First-principles data

TmFe6Ge6 in Immm; r²SCAN; Ge 4p orbital occupancy per atom 3.0; Ge 4p-band center vs. E_F (occupied states) -4.15 eV
La2MgIn2 in C2/m, monoclinic; r²SCAN; In 5p orbital occupancy per atom 2.5; In 5p-band center vs. E_F (occupied states) -1.32 eV